First-principles data

r2SCAN+rVV10 shifted to the HSE06 gap gives C3H8CuN2O4 in P21/c a n(0) of 1.67, a high-frequency dielectric constant of 2.77, a refractive index at 589 nm of 1.69, a long-wavelength refractive-index anisotropy of 0.119, a birefringence at 589 nm of 0.125 and a reciprocal dispersive power of 33.
r2SCAN meta-GGA gives KAgF5 in C2/m a cell volume per atom of 14.7 A^3/atom.
r2SCAN+U+rVV10 predicts that CsNiVBr6 in C2 has an effective mass of conduction electrons along a direction inclined 3° to the reciprocal lattice vector a* of 4.8 mₑ and a m_e*[010] of 6.6 mₑ.
r2SCAN meta-GGA predicts that Ca8Rh2Zn in Cm has a Ca-3d N(E_F) per eV per Ca atom of 0.43, a Rh-4d N(E_F) per eV per Rh atom of 0.19 and a Zn-3d N(E_F) per eV per Zn atom of 0.004.
r2SCAN+rVV10 gives BaPd2GeSe4 in I-42m a size of the Ge NMR quadrupolar coupling C_Q of 0.323 MHz, a highest nuclear quadrupole resonance frequency of germanium of 0.054 MHz, a V_zz at the Se nucleus of -32.4 ×10²¹ V/m² and a η of the EFG at Se of 0.56.
r2SCAN+rVV10 predicts that C10H8F6N8O in Cc has an electron band mass of 11.00 mₑ.
r2SCAN+rVV10 shifted to the HSE06 gap gives Cs2NpS2Cl2 in I4/mmm a n(0) of 2.06, a high-frequency dielectric constant of 4.25, a refractive index at 589 nm of 2.05, a long-wavelength refractive-index anisotropy of 0.334, a birefringence at 589 nm of 0.313 and an energy at which direct absorption first reaches 1 per micrometre of 1.75 eV.
r2SCAN meta-GGA gives Sr3Ca12Al in P4/mmm an interband imaginary permittivity ε″ at 0.5 eV of 62, an interband imaginary permittivity ε″ at 0.75 eV of 26, an interband imaginary permittivity ε″ at 1 eV of 21, an interband imaginary permittivity ε″ at 1.25 eV of 18, an interband imaginary permittivity ε″ at 1.5 eV of 12 and an interband imaginary permittivity ε″ at 2 eV of 5.0.